DFT results

formula & symmetry & case & functional & remark & net spin moment of the cell [μB] & largest spin moment on one atom [μB] \\
\hline
tolovkite (IrSbS) & No. 198 & Br dopant on a S site (Br_S), 1-in-8 replacement & DFT (LDA) & doubtful & 0.000 & 0.000 \\